First-principles data

| formula | symmetry | case | functional | remark | result |
|---|---|---|---|---|---|
| BeCd2Zn5Te8 | R3m | neutral Te-on-Cd antisite (site 2 of 2), 48-atom cell, from the pure elements | GGA-PBEsol | - | ΔE_f 2.59 eV |
| ordered PbSnSTe₀.₇₅Se₀.₂₅ | Cm | - | HSE | doubtful: the cells may differ in a second way, such as a distortion that only some of them made, so their differences needn't come from the stated change | calculated band gap E_g 0.71 eV |